Simulation summary

Calculations on Fe8Ni2InGa3 in Pm with SOGGA11 (remark: doubtful: it includes the strain energy of another functional's geometry) yield a mixing enthalpy with respect to R-3m Fe4NiGa2 and R-3m Fe4NiIn2 of 13.39 meV per atom.